Computed values

hydroxylated (1̄11) surface of monoclinic HfO₂ with 2.3 terminal and 2.3 bridging OH groups per nm², surface Hf atom (bonded to 6 O, and to C of the adsorbate; 1.5 Å below the adsorbate-free surface's top heavy atom) beside intact adsorbed 1,3-dimethylimidazol-2-ylidene, at a coverage of 0.76/nm² by HSE06 ΔSCF on r2SCAN+rVV10 geometries (remark: its lab check passed, but had no case like this; less sure for a transition metal in a compound) => Hf 4f7/2 binding energy shift relative to the substrate peak 0.12 eV
Cl-covered Si(001)-2×1 with rebonded SB steps, reaction SiH3(g) + Cl* → SiH3Cl(g) (abstraction by a radical) at a surface Si atom that is rebonded to a step, A = 4.73 nm² per surface cell by r2SCAN+rVV10 (remark: an electron probably moves on adsorption; the surface has already gained unpaired spins) => zero-point vibrational contribution to the activation energy out of the adsorbed precursor state -0.03 eV, ΔE_ZPE of adsorption, prior to reaction 0.15 eV
a free-standing (111) film of 5 cation layers cut from monoclinic (P21/c) Hf0.5Zr0.5O2, Hf and Zr in alternate planes, 1×2 cell, bare by one-shot HSE06 on r2SCAN+rVV10 orbitals and geometries (remark: not checked against measurements) => γ_surf (mean of both faces) 1.29 J/m2, total energy relative to the bulk m-phase (P21/c) 395.5 meV per cation
gaseous MoCl5(NHMe2)⁻, triplet, anion of: pentachloro(dimethylamine)molybdenum by PBE0-D3(BJ)//ωB97X-D3(BJ) (remark: the singlet is spin-contaminated, so the true gap is probably about twice this) => singlet–triplet electronic energy gap (ES − ET) 0.36 eV
gas-phase reaction Al(N(CH3)2)Br2 → AlBr2 + N(CH3)2 by r2SCAN-D4//PBE0-D3(BJ) (remark: not checked against measurements) => ΔH_rxn at 298 K 351.7 kJ/mol
bixbyite In₂O₃ in No. 206, complex formed by a substitutional Mo impurity at the In site and an O interstitial, charge +3, C1 symmetry, atom: the defect's O, with 1 O, 1 Mo and 1 In as neighbours by r²SCAN (remark: the defect has a further local mode, which wasn't calculated) => on-site force constant along the stiffest axis (all other atoms fixed) 29.7 eV/Å², middle eigenvalue of the on-site force-constant matrix with all other atoms held fixed 14.9 eV/Å², on-site force constant along the softest direction (all other atoms fixed) 5.47 eV/Å²
MoOCl₃ + CO → MoCl₃ + CO₂ (O transfer, gas phase) by PBE0-D3(BJ)//ωB97X-D3(BJ) (remark: the same calculation in ωB97M-V missed its lab check on activation energies) => quartet-path enthalpy barrier at 298 K measured from the separated reactants 223.0 kJ/mol
germanium segregated at the Mo(001)∥TiN(001) coincidence interface, solute on an Mo site 1.8 Å from the interface, one per 0.79 nm², 8:9 cell match, 45° rotation, TiN strain -0.7% and -0.7% by r²SCAN (remark: not checked against measurements; an idealized interface, with no sites tried inside the TiN) => segregation energy relative to a substitutional site in bulk Mo (negative = favorable segregation) -1.87 eV